At the BLYP level, the (11-20) surface of SrMg2F6 (P-31m) (10.5 Å film) shows an ionization potential of 8.3 eV. According to GGA-PBEsol, a neutral S vacancy (next to 1 As and 2 In) in a sheet of InAsS3 (20-atom cell) (remark: doubtful) has an ionization potential of 5.5 eV. At the r²SCAN level, a (0 1 0)-oriented Bi1 Sb3 Te6 surface (P2₁/m) (d_slab = 6.4 Å) shows an ionization potential of 4.4 eV. According to WC, the (110) surface of Be2SeTe (I-42d) (7.6 Å film) has an ionization potential of 5.8 eV. At the LDA level, a (1 0 0)-oriented ordered Si₀.₅Ge₀.₅ surface (Pmma) (7.8 Å layer with hydrogen surface passivation) shows an ionization potential of 4.6 eV. According to r²SCAN, a film, in (010) orientation, of Bi1 S2 Sc1 (film thickness ca. 7 Å, Miller–Bravais indices {11-20} in the hexagonal parent, Y substitution at the outermost Sc positions) has an ionization potential of 3.4 eV. At the GGA-PBEsol level, the (010) surface of Bi2InO4F (C2/m) (5.1 Å film) shows an ionization potential of 5.4 eV. At the vdW-DF-cx level, a (11-20)-oriented Ba1 F6 Ti1 surface (R-3m) (d_slab = 7.4 Å) shows an ionization potential of 9.0 eV. According to vdW-DF-C09, the (010) surface of YTaN2O (Pmc21) (10.9 Å film) has an ionization potential of 5.0 eV. At the HSE level, the (100) surface of AcZn2VN4 (I-42m) (10.7 Å film) shows an ionization potential of 5.6 eV. According to r²SCAN+rVV10, a 2D sheet of Ni1 S2 (P2₁/c) (number of layers: 2) has an ionization potential of 5.2 eV. According to HSE06+D3, a 2D sheet of ordered Zr₀.₅Ti₀.₅I₂ (Cm) (number of layers: 2) has an ionization potential of 4.3 eV.